Relaxed structures from a DFT study of a free-standing 3.09 nm thick (101) film of Os2Al3 (I4/mmm); 51 atomic layers, both faces Al-terminated and cut 0.59 Å above the next Al layer

They can include metastable forms, forms that only their symmetry keeps from distorting, and reference structures, such as a clean host or a free molecule. Many lattices were held, and may come from another functional.

A film (31 Al and 20 Os atoms), relaxed in PBEsol:
51
Lattice="3.1061 0 0 1.5531 7.2484 0 0 0 45.3" pbc="T T F"
Al 3.106 6.503 7.791
Al 1.553 2.314 8.092
Os 1.553 4.8 8.733
Os 3.106 0.651 9.24
Al 3.106 3.269 9.967
Al 3.106 5.994 10.509
Al 1.553 1.433 11.114
Os 1.553 4.189 11.739
Os 1.553 7.11 12.34
Al 3.106 2.603 12.958
Al 3.106 5.315 13.573
Al 1.553 0.777 14.139
Os 1.553 3.504 14.741
Os 1.553 6.466 15.388
Al 3.106 1.936 15.988
Al 3.106 4.655 16.579
Al 1.553 0.113 17.18
Os 1.553 2.848 17.77
Os 1.553 5.794 18.421
Al 3.106 1.282 19.02
Al 3.106 3.992 19.615
Al 3.106 6.702 20.208
Os 1.553 2.189 20.806
Os 1.553 5.136 21.455
Al 3.106 0.618 22.055
Al 3.106 3.328 22.65
Al 3.106 6.038 23.245
Os 1.553 1.52 23.845
Os 1.553 4.466 24.494
Al 1.553 7.202 25.092
Al 3.106 2.663 25.685
Al 3.106 5.373 26.28
Os 1.553 0.861 26.879
Os 1.553 3.808 27.53
Al 1.553 6.542 28.12
Al 3.106 2 28.721
Al 3.106 4.719 29.312
Os 1.553 0.189 29.912
Os 1.553 3.151 30.559
Al 1.553 5.878 31.161
Al 3.106 1.34 31.727
Al 3.106 4.053 32.342
Os 3.106 6.794 32.96
Os 1.553 2.466 33.561
Al 1.553 5.222 34.186
Al 3.106 0.662 34.791
Al 3.106 3.387 35.333
Os 3.106 6.005 36.06
Os 1.553 1.855 36.567
Al 1.553 4.341 37.208
Al 3.106 0.152 37.509

A film (31 Al and 20 Os atoms), relaxed in r2SCAN:
51
Lattice="3.1061 0 0 1.5531 7.2484 0 0 0 45.3" pbc="T T F"
Al 3.106 6.507 7.804
Al 1.553 2.306 8.112
Os 1.553 4.794 8.717
Os 3.106 0.649 9.238
Al 3.106 3.275 9.968
Al 3.106 5.989 10.516
Al 1.553 1.437 11.113
Os 1.553 4.181 11.733
Os 1.553 7.122 12.338
Al 3.106 2.607 12.959
Al 3.106 5.317 13.568
Al 1.553 0.778 14.137
Os 1.553 3.5 14.739
Os 1.553 6.474 15.387
Al 3.106 1.938 15.987
Al 3.106 4.655 16.578
Al 1.553 0.114 17.179
Os 1.553 2.839 17.769
Os 1.553 5.801 18.422
Al 3.106 1.281 19.022
Al 3.106 3.991 19.614
Al 3.106 6.7 20.208
Os 1.553 2.182 20.806
Os 1.553 5.141 21.457
Al 3.106 0.617 22.055
Al 3.106 3.328 22.65
Al 3.106 6.038 23.245
Os 1.553 1.515 23.843
Os 1.553 4.473 24.494
Al 1.553 7.204 25.092
Al 3.106 2.664 25.686
Al 3.106 5.374 26.278
Os 1.553 0.855 26.878
Os 1.553 3.816 27.531
Al 1.553 6.542 28.121
Al 3.106 2 28.722
Al 3.106 4.718 29.313
Os 1.553 0.182 29.913
Os 1.553 3.155 30.561
Al 1.553 5.877 31.163
Al 3.106 1.338 31.732
Al 3.106 4.049 32.341
Os 3.106 6.782 32.962
Os 1.553 2.474 33.567
Al 1.553 5.219 34.187
Al 3.106 0.666 34.784
Al 3.106 3.38 35.332
Os 3.106 6.006 36.062
Os 1.553 1.861 36.583
Al 1.553 4.349 37.188
Al 3.106 0.149 37.496

A film (31 Al and 20 Os atoms, net moment 0.8 μB), relaxed in r2SCAN:
51
Lattice="3.1061 0 0 1.5531 7.2484 0 0 0 45.3" pbc="T T F"
Al 3.106 6.508 7.802
Al 1.553 2.297 8.113
Os 1.553 4.79 8.708
Os 3.106 0.644 9.241
Al 3.106 3.27 9.967
Al 3.106 5.996 10.529
Al 1.553 1.438 11.118
Os 1.553 4.182 11.727
Os 1.553 7.123 12.341
Al 3.106 2.611 12.96
Al 3.106 5.318 13.569
Al 1.553 0.781 14.14
Os 1.553 3.503 14.739
Os 1.553 6.475 15.387
Al 3.106 1.942 15.988
Al 3.106 4.656 16.578
Al 1.553 0.115 17.178
Os 1.553 2.84 17.771
Os 1.553 5.801 18.421
Al 3.106 1.282 19.021
Al 3.106 3.991 19.613
Al 3.106 6.701 20.208
Os 1.553 2.182 20.807
Os 1.553 5.14 21.456
Al 3.106 0.618 22.055
Al 3.106 3.328 22.65
Al 3.106 6.038 23.245
Os 1.553 1.515 23.844
Os 1.553 4.473 24.493
Al 1.553 7.203 25.092
Al 3.106 2.664 25.687
Al 3.106 5.373 26.279
Os 1.553 0.854 26.879
Os 1.553 3.815 27.529
Al 1.553 6.54 28.122
Al 3.106 2 28.722
Al 3.106 4.714 29.312
Os 1.553 0.18 29.913
Os 1.553 3.153 30.561
Al 1.553 5.874 31.16
Al 3.106 1.337 31.731
Al 3.106 4.044 32.34
Os 3.106 6.78 32.959
Os 1.553 2.473 33.573
Al 1.553 5.217 34.182
Al 3.106 0.66 34.771
Al 3.106 3.385 35.333
Os 3.106 6.011 36.059
Os 1.553 1.866 36.592
Al 1.553 4.359 37.187
Al 3.106 0.147 37.498
